[PBEsol] amorphous SiO2 with 4.1 OH per nm², band of the torsion of OH bonded to Si (mixed with the motion of the slab's own bonds; skeletal bend at Si bonded to four O; one mode per cell) at the reacting site before the step O-H* + (O)2Hf(NEtMe)2* → (O)3Hf(NEtMe)* + HNEtMe (earlier: Hf(NEtMe)4 binds at O-H and loses NEtMe as HNEtMe, then the grafted group loses NEtMe as HNEtMe to another O-H), 1.5 nm² cell (remark: not checked against measurements; one small patch, and a learned potential made the glass; less sure, as it couples to atoms that were held; rough, from few k-points): infrared intensity (per cell, summed over both in-plane directions) = 180 km/mol
[ωB97M-V//ωB97X-D3(BJ)] gas-phase dissociative electron attachment e⁻ + SbH2(OtBu) → SbH2⁻ + OtBu (remark: not checked against measurements): thermochemical threshold energy at 0 K = 1.38 eV
[HSE06 on r²SCAN geometries] a-InGaZnO4 (cooling rate 3 K/ps), O atom (bonded to 1 In, 1 Ga and 1 Zn; 3.52 Å from the defect) at an O vacancy with one H 2.3 Å away (charge -1; as H on metal; the missing O was bonded to 2 In and 1 Ga; the metals nearest to the vacant site are Ga at 1.4 Å, In at 1.8 Å, In at 2.2 Å, Ga at 3.3 Å and Zn at 3.5 Å) (remark: such values missed their lab check; a learned potential made the glass; metals trap two of the electrons, and in HSE06 such forms are almost never as stable as charge +1): quadrupole coupling C_Q of ¹⁷O = 3.95 MHz
[r²SCAN+rVV10 with HSE06 band edges] ordered GeSe0.75S0.25 in No. 2, P_Ge defect, an ordered alloy, on the 2i site with 1 S + 2 Se neighbours at a mean 2.53 Å (remark: this method missed its lab check): highest stable charge = 1 e, lowest stable charge = -1 e
[PBEsol on HSE06 geometries] amorphous SiO2 film on amorphous InGaZnO4, O vacancy (charge +2; 3.2 Å into the amorphous SiO2 from the interface; nearest its centre are O at 2.5 Å, Si at 2.8 Å and O at 3.0 Å) in a stack (remark: atoms' shifts narrowly missed their lab check; one small model of the interface; includes a wider rearrangement of the stack; atoms move off their sites): initial-state O 1s binding-energy shift caused by the defect (one atom 2.5 Å from the defect's centre) = 1.77 eV, initial-state Si 2p binding-energy shift caused by the defect (one atom 2.8 Å from the defect's centre) = 2.09 eV, initial-state O 1s binding-energy shift caused by the defect (one atom 3.0 Å from the defect's centre) = 0.44 eV, initial-state O 1s binding-energy shift caused by the defect (one atom 3.1 Å from the defect's centre, the 3rd highest in value of 3 sorts there) = 0.85 eV, initial-state O 1s binding-energy shift caused by the defect (one atom 3.1 Å from the defect's centre, the 2nd highest in value of 3 sorts there) = 1.33 eV, initial-state O 1s binding-energy shift caused by the defect (one atom 3.1 Å from the defect's centre, the highest in value of 3 sorts there) = 1.85 eV
[HSE06] beta-SiC, Zn_Si defect, 3C polytype, charge 0, spin 1, about C3v symmetry, nucleus: C with 4 Si at 1.89 to 1.90 Å, 2.96 Å from the atom with the most spin, mean of 6 alike: principal ¹³C hyperfine value (smallest in size) = 3.02 MHz, principal ¹³C hyperfine value (middle in size) = 3.10 MHz, principal ¹³C hyperfine value (largest in size) = 10.9 MHz, core-polarization part of the isotropic ¹³C hyperfine coupling = -2.79 MHz
[HSE06 + one-dimensional multiphonon theory] rhombohedral perovskite LaAlO3, H_i defect, net spin 1 μB at charge 0 and 0 μB at charge -1 (remark: one charge is never the lowest (negative U); one vibration describes it poorly; from an extrapolated curve; such values missed their lab check badly, and real capture can be far faster): direct multiphonon capture cross-section at 300 K (electron capture at charge 0) = 1.4e-14 cm², direct multiphonon capture cross-section at 150 K (electron capture at charge 0) = 2.2e-14 cm², direct multiphonon capture cross-section at 450 K (electron capture at charge 0) = 1.1e-14 cm², direct multiphonon capture coefficient at 300 K (electron capture at charge 0) = 2.2e-07 cm³/s, activation energy of the capture cross-section near 300 K (electron capture at charge 0) = -0.02 eV
[r²SCAN+rVV10] chlorinated (-111)-oriented slab of monoclinic HfO2 with 9.2 × 10¹⁴ chlorine atoms per cm², ligand transfer Cl* + Ga(CH3)3 → CH3* + GaCl(CH3)2, which hands CH3 to a top Hf atom (originally bonded to 4 O and 3 Cl), 1.31 nm² cell (remark: not checked against measurements; includes the strain of a crowded layer): adsorption energy before reaction (negative if bound) = -0.50 eV